[SCAN] Mn2FePdNi2 [P3m1]: net magnetic moment μ = 2.06 Bohr magnetons per atom
[GGA-PBEsol] trigonal Mn2Rh3As [P-3m1]: net magnetic moment μ = 1.58 Bohr magnetons per atom
[HSE12] FeIn2S4 [I-4]: net magnetic moment μ = 0.57 Bohr magnetons per atom
[MS2] trigonal Cs2LiCrH6 [P-3m1]: net magnetic moment μ = 0.30 Bohr magnetons per atom